With HSE, we obtain for monoclinic BiSb3In4O12 (space group Pm, #6) a calculated energy band gap of 2.97 eV.
With LAK, we obtain for orthorhombic TaNb2Sb3 (space group Imm2, #44) a calculated energy band gap of 0.00 eV.
With MEAM (force field), we obtain for tetragonal Nb5Fe (space group P4/mmm, #123) (ε_biax = +0.8% in the (001) plane) (remark: without LO-TO splitting) a highest optical phonon frequency at Γ of 214 cm-1.
With r²SCAN, we obtain for triclinic Ti4Ta4CrMo (space group P-1, #2) a volumetric mass density of 10.60 g/cm³, an average nearest-neighbour interatomic distance of 2.654 Å, a cell length a of 5.365 Å, a b lattice parameter of 5.369 Å, a c-axis lattice parameter of 6.332 Å and an average distance between Mo and its 8 nearest neighbours of 2.684 Å.
With r²SCAN, we obtain for AlB2-type NbB2 (space group P6/mmm, #191) a ρ0λ along c of 5.887 10⁻¹⁶ Ω m².
With GGA-PBEsol, we obtain for orthorhombic YZn3Ru2 (space group Cmmm, #65) a calculated energy band gap of 0.00 eV.
With GGA-PBEsol, we obtain for trigonal Ga2Al2N3As (space group P3m1, #156) (under 5 GPa pressure) (remark: without LO-TO splitting) a highest optical phonon frequency at Γ of 691 cm-1.
With MACE-MPA-0+D3(BJ) (machine-learned potential), we obtain for SrRuTeO6 (space group P312) a softest optical mode frequency at q = 0 (negative if unstable) of 120.2 cm-1.
With MACE-MPA-0 (machine-learned potential), we obtain for cubic Nb3Fe (space group Fm-3m, #225) (lattice parameters set to Nb3Ru values) a softest optical mode frequency at q = 0 (negative if unstable) of 172.3 cm-1.
With r²SCAN, we obtain for SnSi3 (space group P3m1) (-3% uniaxial strain along [0001]) (remark: doubtful: the gap is so narrow that the bands may be crossed or inverted) a calculated energy band gap of 0.11 eV.
With r²SCAN, we obtain for rhombohedral RbBrF2 (space group R-3m, #166) a softest optical mode frequency at q = 0 (negative if unstable) of 65.74 cm-1, a relative permittivity εr (electronic contribution, averaged over directions) of 2.110, a long-wavelength refractive index n∞ averaged over polarisation directions of 1.453 and an optical anisotropy Δn (ne − no) of 0.202.
With r2SCAN+D4, we obtain for orthorhombic N (space group Immm, #71) (under 3 GPa pressure) a volume of 14.9 A^3/atom.